Computed values

formula  case  theory  remark  result
monoclinic Hf$_{0.5}$Zr$_{0.5}$O$_{2}$, space group P21/c, doped with lanthanum (6.25% of cation sites) and containing 1.56% compensating oxygen vacancies  no applied stress, one SQS realization with cell contents Hf$_{15}$Zr$_{15}$La$_{2}$O$_{63}$  DFT (r2SCAN)  -  mean strain-clamped static permittivity, electronic plus ionic 19.7; lowest principal static κ at fixed strain 16.5; middle principal static relative permittivity at fixed strain 20.7; largest eigenvalue of the static dielectric tensor at fixed strain 22.0
4H-silicon carbide  C antisite on the Si site next to a H interstitial, Si(k) site, total magnetization 1 μ_B (q = 0) and 0 μ_B (q = -1)  DD-r2SCAN  such values missed their lab check  vertical PL energy, conduction band electron captured by the defect at q = 0 0.19 eV; vertical optical transition energy for electron ionization at q = -1 1.54 eV; vertical transition energy for radiative hole capture, initial charge state -1 1.96 eV; vertical optical ionization energy, hole to the valence band, initial charge state 0 3.31 eV